First-principles data

With PBE0-D3(BJ)//ωB97X-D3(BJ), we obtain for the complex of MoHF<sub>4</sub> with AlH<sub>2</sub>F formed when MoF<sub>5</sub> and AlH<sub>3</sub> exchange ligands in the gas phase (doublet) (remark: not checked against measurements) a 298 K enthalpy referenced to the isolated reactants of -258.9 kJ mol⁻¹. With HSE06 on r²SCAN geometries, we obtain for an O atom (bonded to 4 Zn; 2.85 Å from the defect) at an O vacancy (charge 0; the missing O was bonded to 2 In and 2 Zn; nearest metals Zn at 1.7 Å, In at 1.9 Å, In at 2.1 Å, Zn at 2.6 Å and Zn at 3.2 Å) in amorphous InGaZnO4 (cooled at 270 K/ps) (remark: such values missed their lab check; a learned potential made the glass) a NQCC C_Q for ¹⁷O of 3.35 MHz. With DFT-r2SCAN, we obtain for substitutional N on an O site with added H near the amorphous Al<sub>2</sub>O<sub>3</sub>/amorphous InGaZnO<sub>4</sub> interface (2.7 Å into the amorphous InGaZnO4 from interface 2) (remark: one site in one model; includes a wider rearrangement of the stack; an unsure charge correction; its depth differs with its charge; not checked against measurements) an energy required to remove the H atom to a free neutral atom at fixed defect charge +3 of 4.21 eV, an energy required to remove the H atom to a free neutral atom at fixed defect charge +2 of 3.65 eV, a binding energy with respect to atomic H (positive = exothermic binding) at E<sub>F</sub> = E<sub>V</sub> of amorphous InGaZnO<sub>4</sub> of 4.27 eV and a binding energy of H relative to a free H atom (positive if bound), Fermi level at midgap of amorphous InGaZnO<sub>4</sub> of 4.17 eV. With rev-vdW-DF2//r²SCAN+rVV10, we obtain for the reaction RuCpEt(CO)2 → C9H9O2Ru* + H* (by C-H scission; RuCpEt(CO)2 = dicarbonyl(cyclopentadienyl)(ethyl)ruthenium) on bare Ru(0001) surface (1.01 nm² cell) (remark: r2SCAN+rVV10 missed its lab check on barriers; a lower path may exist) an E<sub>a</sub> from the adsorbed state of 0.19 eV and a transition-state energy relative to the separated reactants of -2.52 eV. Calculations on the reaction N-H* + SiMe3Cl → N-SiMe3* + HCl (SiMe3Cl = chlorotrimethylsilane) on amorphous Si<sub>3</sub>N<sub>4</sub> with 4.3 NH<sub>2</sub> and 4.3 NH per 100 Å² of surface (1.16 nm² cell, gas at 10 Pa) with transition-state theory on rev-vdW-DF2//r²SCAN+rVV10 (remark: not checked against measurements; its edge-sharing tetrahedra may be unusually reactive; one patch of a glass that a learned potential made; the adsorbed by-product has given its proton to another atom; the slab has a lower form) yield a −k<sub>B</sub> d ln k<sub>des</sub>/d(1/T) of the gaseous product at 250 °C of 0.57 eV and a log10 k<sub>des</sub> (k<sub>des</sub> in s⁻¹) for the gaseous product at 250 °C of 10.5. With DFT-HSE06, we obtain for a defect pair of substitutional Al on the Si site and a N vacancy defect (Al<sub>Si</sub>–Vac<sub>N</sub>) in disilicon dinitride oxide (Cmc2<sub>1</sub>) (charge +1, spin 1/2, about C1 symmetry, nucleus: N with 3 Si at 1.69 to 1.75 Å, 3.23 Å from the atom with the most spin) (remark: this charge is never the stable one; not fully relaxed) a ¹⁴N HFC principal value A<sub>ii</sub> (lowest in magnitude) of 6.08 MHz, a ¹⁴N principal hyperfine coupling constant (middle by magnitude) of 6.21 MHz, a largest-magnitude principal component of the nitrogen-14 hyperfine interaction of 20.4 MHz and a core-polarization correction to the ¹⁴N Fermi-contact hyperfine coupling of -4.54 MHz. Calculations on CH<sub>2</sub>CHCHC adsorbed on the Si-terminated CoSi<sub>2</sub>(111) surface with rev-vdW-DF2 yield a net Bader charge of the adsorbate of -1.32 e, a Δφ on adsorption at 1.12 nm² per adsorbate of -0.65 eV and a wavenumber of the stiffest harmonic adsorbate mode of 3049 1/cm. With harmonic transition-state theory on RPBE//rev-vdW-DF2, we obtain for the reaction Al(CH2CHCH2)(N(CH3)2)2* → Al(CH2CHCH2)(N(CH3)2)* + N(CH3)2* on Al/Co-terminated CoAl(110) a log10 of the backward rate constant in site⁻¹ s⁻¹ at 300 °C and unit coverages of 11.0 and a reactive sticking coefficient at 300 °C (log10) of -2.3. Calculations on the gas-phase reaction Zn(NHtBu)2 → Zn(NHtBu) + NHtBu with a collision-limit estimate on ωB97M-V//PBE0-D3(BJ) (remark: not checked against measurements) yield an upper limit of log10 k∞ (k∞ in s⁻¹) at 200 °C of -16.4, an upper limit of log10 k∞ (k∞ in s⁻¹) at 300 °C of -10.0 and an upper limit of log10 k∞ (k∞ in s⁻¹) at 400 °C of -5.4. With DFT-r2SCAN, we obtain for an O atom (bonded to 1 Ga and 2 Zn; 2.91 Å from the defect) at an O vacancy (charge +2; the missing O was bonded to 1 In and 3 Ga; nearest metals Ga at 2.2 Å, In at 2.3 Å, Ga at 2.5 Å, Ga at 2.6 Å and Ga at 3.0 Å) in amorphous In-Ga-Zn oxide (In:Ga:Zn = 1:3:2) (remark: such values missed their lab check; a learned potential made the glass; the sign means little, as η is near 1) a NQCC C_Q for ¹⁷O of 4.29 MHz and a η<sub>Q</sub> of 0.94. Calculations on one Ca atom on free-standing graphene with a four-atom hole (one C and its three neighbours) with rev-vdW-DF2 on r²SCAN+rVV10 geometries (remark: the same calculation in r2SCAN+rVV10 missed its lab check) yield an E<sub>b</sub> at the lowest-energy site, relative to the free atom (positive = bound) of 3.71 eV, an E<sub>TS</sub> − E<sub>free</sub> atom for penetration through the sheet of -2.89 eV, a most favorable site energy, adatom on the perfect sheet as reference of -2.80 eV and an energy of the penetration transition state referenced to the adatom on the pristine sheet of -1.98 eV. Calculations on interstitial Ni in Ni2Si (Pnma) with DFT-r2SCAN (remark: a host atom left its site as it relaxed; may depend on the cell's size; another form has nearly the same energy) yield a point-defect relaxation volume from a 192-site supercell calculation of 17.8 Å³, a d<sub>min</sub>(defect–Si) of 2.15 angstrom and a net atomic charge of the Ni defect atom from Bader analysis of -0.50 e.